Calculated properties

formula  space group  case  theory  enthalpy of formation [eV atom⁻¹]  lab value
LuNiBC  P4/nmm, #129  -  r2SCAN  -0.64  -
PbBiO2Br  P3m1, #156  -  r2SCAN  -1.21  -
ordered W0.5Mo0.5O3  Pc, #7  -  r2SCAN+rVV10  -2.21  -
ZnCl2  I-42d, #122  non-spin-polarized  r2SCAN  -1.38  ZnCl2 (α, I-42d): formation enthalpy -415.3 kJ/mol (298 K)
Na2BaTeCl2  P-3m1, #164  -  vdW-DF-cx  -1.79  -
KPbHS2  R3m  -  r2SCAN+rVV10  -0.73  -
CsNbO2F2  P31m, #157  -  r2SCAN+rVV10  -3.17  -
K2MgTa2O7  R-3m, #166  -  r2SCAN  -2.72  -
Rb3Mg2Cl7  I4/mmm, #139  -  r2SCAN+rVV10  -2.31  -
CaGeAs  Cmcm, #63  -  r2SCAN  -0.69  -
LiGaSi2N4  Pmn21  -  r2SCAN+rVV10  -1.17  -
Na5Li2Hg  Pmma  -  r2SCAN  -0.07  -
BaMg2Al2N4  C2/m, #12  -  r2SCAN  -1.21  -
BN  P-6m2  -  HSE06  -1.33  BN (phase not stated): formation enthalpy -254.4 kJ/mol, or -1.318 eV/atom (298 K)
LiGa2SbO6  R3, #146  -  PBE  -1.70  -
Zr3TcH8  Pm-3m, #221  -  r2SCAN  -0.44  -
Y2In  P6_3/mmc, #194  -  r2SCAN  -0.49  -
NbW3  Fm-3m, #225  -  r2SCAN  -0.06  -
Be2Ga2O5  C2221  -  r2SCAN  -2.33  -
Bi12ThO20  I23  -  r2SCAN  -1.49  -
CdSb2S3Br2  P2_1/m, #11  -  r2SCAN+D4  -0.57  -
Li2PdH4  Cmce, #64  -  r2SCAN  -0.35  -
LaCuS2  P2_1/c, #14  -  r2SCAN+rVV10  -1.71  -
ordered Bi2Te2.5S0.5  P-6m2, #187  -  HSE06+D3  -0.26  -